Calculated properties

| Compound | Space group | Functional | Hole mass (harmonic mean over directions) [m_e] |
|---|---|---|---|
| GaAl2P2Sb | I-4m2 | WC | 0.223 |